- NH3* dissociation to NH2* + H* at the (10-11) surface of ruthenium: r2SCAN+rVV10//rev-vdW-DF2 (remark: the same calculation in rev-vdW-DF2 missed its lab check) transition-state energy relative to the adsorbed reactant 0.86 eV, transition-state energy relative to the gas-phase reactant -0.46 eV
- breakdown of adsorbed Al(N(CH3)2)2F into surface-bound Al(N(CH3)2)F and N(CH3)2 fragments on the aluminum-terminated (110) face of Al3Ta: optB88-vdW//rev-vdW-DF2 (remark: the same calculation in rev-vdW-DF2 missed its lab check) transition-state energy relative to the adsorbed reactant 0.99 eV, transition-state energy relative to the gas-phase reactant -2.12 eV
- the reaction Mo(NH2)(Cp)* → Mo(Cp)* + NH2* on Mo/N-terminated β-Mo2N(001): RPBE//rev-vdW-DF2 transition-state energy relative to the adsorbed reactant 0.97 eV
- decomposition of chemisorbed or physisorbed CH3C(CH2)CH2 to surface-bound CH3C(CH)CH2 and H on Al/Sc-terminated Al3Sc(111): rev-vdW-DF2 (remark: this method missed its lab check) transition-state energy relative to the adsorbed reactant 0.88 eV
- the reaction SiFI2* → SiI2* + F* on Si-terminated CoSi2(111): r2SCAN+rVV10//rev-vdW-DF2 (remark: the same calculation in rev-vdW-DF2 missed its lab check) transition-state energy relative to the adsorbed reactant 0.53 eV
- Pt(CH2CHCH2)2_ad → Pt(CH2CHCH2)(CH2CHCH)_ad + H_ad on PtSi (011) (Si-terminated, axes b < a < c): optB88-vdW//rev-vdW-DF2 (remark: the same calculation in rev-vdW-DF2 missed its lab check; the barrier may be too low, as DFT didn't follow the whole path) transition-state energy relative to the adsorbed reactant 1.03 eV, transition-state energy relative to the gas-phase reactant -2.90 eV
- Si2H6* dissociation to SiH3SiH2* + H* at the (111) surface of copper: rev-vdW-DF2 (remark: this method missed its lab check; an adsorbate has partly split; it probably has a faster way to split) transition-state energy relative to the adsorbed reactant 0.13 eV
- Mo(CO)(ads) → Mo(ads) + CO(ads) on Mo(321): optB88-vdW//rev-vdW-DF2 (remark: the same calculation in rev-vdW-DF2 missed its lab check) transition-state energy relative to the adsorbed reactant 0.35 eV
- the reaction CCH2CH2CCCH2CHC* → CH2CCCH2CHC* + CH2C* on Ir(211): r2SCAN+rVV10//rev-vdW-DF2 (remark: the same calculation in rev-vdW-DF2 missed its lab check) transition-state energy relative to the adsorbed reactant 1.87 eV
- dissociation of adsorbed SiBr2CH3 into adsorbed CH3 and SiBr2 on the Si-terminated (112) surface of tetragonal WSi2: rev-vdW-DF2 (remark: this method missed its lab check; only an estimate, as no saddle converged) transition-state energy relative to the adsorbed reactant 0.97 eV
- CH3COH* dissociation to CH3CO* + H* at the (111) surface of rhodium: optB88-vdW//rev-vdW-DF2 (remark: the same calculation in rev-vdW-DF2 missed its lab check) transition-state energy relative to the adsorbed reactant 0.49 eV
- reaction Ti(CH3CH(CH3)O)(NH2)* → Ti(CH3CH(CH3)O)(NH)* + H* on N/Ti-terminated TiN(100): optB88-vdW//rev-vdW-DF2 (remark: the same calculation in rev-vdW-DF2 missed its lab check; the barrier may be too low, as DFT didn't follow the whole path) transition-state energy relative to the adsorbed reactant 0.85 eV